First-principles data

r2SCAN+rVV10 gives the reaction C=C + NH3 → C(NH2)-CH of one molecule with one C=C bond in hydrogenated amorphous carbon (a-C:H) with 36% H (modelled as C96H54) (at one 1.36 Å bond picked for a low transition state, with the attacked C bonded to 3 C, and the double bond's other C to 3 C at angles of 117° and 124° to the bond) (remark: the glass is a bond-switching model) a zero-point correction to the energy of the molecule beside the bond before it reacts (relative to the free gas and the empty glass) of 0.11 eV, a zero-point correction to the transition-state energy (relative to the free gas and the empty glass) of 0.02 eV and a zero-point correction to the reaction energy (from the free gas and the empty glass) of 0.19 eV.
r2SCAN+rVV10 predicts that the reaction Ge-Se + H2O → Ge-OH + H-Se of one molecule with one Ge-Se bond in GeSe2 glass (one bond chosen as representative, 2.4 Å long, coordination 4 Se at the attacked Ge and 2 Ge at the leaving Se, angle at that Se 101°) (remark: a learned potential made the glass) has a zero-point correction to the energy of the molecule beside the bond before it reacts (relative to the free gas and the empty glass) of 0.05 eV and a zero-point correction to the reaction energy (from the free gas and the empty glass) of -0.02 eV.